| Compound | Symmetry | Case | Method | Remark | Formation energy [eV] |
|---|---|---|---|---|---|
| Y2TiPd9 | P4/mmm | neutral Pd vacancy (site 2 of 4), 24-atom cell, from the pure elements | HSE | doubtful: it includes the strain energy of another functional's geometry | 1.78 |
| GeTe (germanium telluride) | - | point defect Ge_Te^× in a sheet, in the germanium-rich limit, using a cell of 36 atoms | LDA | doubtful: it includes the strain energy of another functional's geometry | 1.39 |
| intermetallic HfFe6Ga6 | No. 71 | point defect Hf_Ga^× (site 1 of 3), supercell size: 26 atoms, reference: pure elements | HSE | doubtful: it includes the strain energy of another functional's geometry | -0.01 |
| MgSn3Zn2O6 | Cm | neutral Sn vacancy (site 3 of 3), 24-atom cell, from the pure elements | PBEsol+D3 | doubtful: it includes the strain energy of another functional's geometry | 4.84 |
| calcium ruthenium oxide (CaRuO4) | No. 80 | point defect O_i^×, supercell size: 24 atoms, reference: pure elements | HSE | doubtful | 1.17 |
| Sc3CuO | Cmcm | neutral O vacancy, 30-atom cell, from the pure elements | GGA-PBEsol | - | 6.57 |
| intermetallic Ti5Ir6Zn | No. 12 | point defect Zn_Ti^× (site 3 of 3), supercell size: 24 atoms, reference: pure elements | SevenNet-l3i5 (machine-learned potential) | - | 0.62 |
| intermetallic V2Pt9Ag | No. 123 | point defect Ag_Pt^× (site 3 of 4), supercell size: 24 atoms, reference: pure elements | GGA-PBEsol | - | 1.16 |
| intermetallic MgZrPdCu | No. 216 | point defect Mg_Pd^×, supercell size: 32 atoms, reference: pure elements | HSE | doubtful: it includes the strain energy of another functional's geometry | 2.10 |
| hafnium iridium germanide (HfIrGe) | No. 186 | point defect Hf_Ge^×, supercell size: 36 atoms, reference: pure elements | GGA-PBEsol | - | 0.88 |
| intermetallic TaNb6Pd | No. 139 | point defect Nb_Pd^×, supercell size: 32 atoms, reference: pure elements | BEEF-vdW | doubtful: it includes the strain energy of another functional's geometry | 0.11 |
| MgFePO5 | No. 1 | point defect v_Fe^×, supercell size: 32 atoms, reference: pure elements | r²SCAN | doubtful | 5.57 |
| hafnium zirconium nitride (Hf3ZrN) | No. 221 | point defect Zr_Hf^×, supercell size: 35 atoms, reference: pure elements | GGA-PBEsol | - | -0.06 |
| SrCa2Cu2 | Cc | neutral Ca vacancy (3-fold site), 30-atom cell, from the pure elements | PET-MAD-S 1.6 (machine-learned potential) | - | 1.30 |
| alpha-K3NiO2 | - | point defect v_Ni^×, supercell size: 24 atoms, reference: pure elements | HSE | doubtful: it includes the strain energy of another functional's geometry | 2.93 |
| Ga3Al4As7 | Imm2 | neutral Al vacancy (site 2 of 2), 28-atom cell, from the pure elements | LDA | doubtful: it includes the strain energy of another functional's geometry | 4.05 |
| YTlP2Se6 | P21 | neutral Se vacancy (site 2 of 6), 40-atom cell, from the pure elements | r²SCAN | - | 0.84 |
| intermetallic La2Pd4AuAl3 | No. 115 | point defect Al_La^×, supercell size: 40 atoms, reference: pure elements | MS-B86bl | doubtful: it includes the strain energy of another functional's geometry | 2.39 |
| In6P4AsSb | No. 156 | point defect v_In^× (site 1 of 6), supercell size: 36 atoms, reference: pure elements | GGA-PBEsol | doubtful | 3.98 |
| Ta2WCN2 | No. 156 | point defect Ta_W^×, supercell size: 24 atoms, reference: pure elements | WC | doubtful: it includes the strain energy of another functional's geometry | -0.95 |
| copper bismuth molybdenum oxide (CuBiMo2O8) | No. 1 | point defect Bi_i^×, supercell size: 36 atoms, reference: pure elements | r²SCAN | - | 2.02 |
| BaIrNiAs2 | I-4m2 | neutral Ba vacancy, 25-atom cell, from the pure elements | r2SCAN+rVV10 | - | 2.91 |
| ordered GaSe0.375S0.625 | No. 156 | point defect S_Se^× (site 3 of 3), supercell size: 48 atoms, reference: pure elements | LDA | doubtful: it includes the strain energy of another functional's geometry | -0.39 |
| intermetallic MgScPdNi | No. 216 | point defect Pd_Sc^×, supercell size: 32 atoms, reference: pure elements | GAM | - | 0.57 |
| Pd12AuIn3 | P4/mmm | neutral In vacancy (site 1 of 2), 32-atom cell, from the pure elements | BEEF-vdW | doubtful: it includes the strain energy of another functional's geometry | 2.67 |
| strontium nitride (SrN6) | No. 70 | point defect v_N^× (2-fold site), in the nitrogen-rich limit, using a cell of 56 atoms | r²SCAN | - | 0.68 |
| Ag5Al3 | C2/m | neutral Ag vacancy (site 1 of 3), 24-atom cell, Ag-rich | r2SCAN+SOC | doubtful: it includes the strain energy of another functional's geometry | 0.63 |
| In2Al5P3Sb4 | Cm | neutral Al vacancy (site 5 of 5), 42-atom cell, from the pure elements | PET-OMat-S (machine-learned potential) | - | 2.04 |
| ordered In0.875Ga0.125Te | No. 5 | point defect Ga_i^×, supercell size: 32 atoms, reference: pure elements | LDA | doubtful: it includes the strain energy of another functional's geometry | 1.24 |
| ordered CoAs0.25Sb0.75 | No. 25 | point defect Co_Sb^× (site 2 of 3), supercell size: 32 atoms, reference: pure elements | GGA-PBEsol | - | 2.36 |
| La3Ti4O12 | Amm2 | neutral H interstitial, 38-atom cell, from the pure elements | HSE | doubtful: it includes the strain energy of another functional's geometry | 0.75 |
| cesium palladium fluoride (CsPd2F5) | No. 12 | point defect F_i^×, supercell size: 32 atoms, reference: pure elements | PET-MAD-S 1.6 (machine-learned potential) | - | -1.51 |